DFT results

With r²SCAN+rVV10, we obtain for the reaction Ti-O + NH3 → Ti-NH2 + H-O of one molecule with one Ti-O bond in amorphous SrTiO3 (at one 1.78 Å bond picked as typical, with the attacked Ti bonded to 4 O, and the leaving O to 1 Ti and 3 Sr at angles of 99°, 108° and 133° to the bond, with the molecule beside it, before it reacts) (remark: a learned potential made the glass; other bonds change too) an attacked-Ti Bader charge of 2.15 e, a net atomic charge of the leaving O from Bader analysis of -1.27 e, an atoms-in-molecules (AIM) net charge of the molecule's nitrogen of -1.45 e and a net Bader charge on the transferring H of 0.48 e.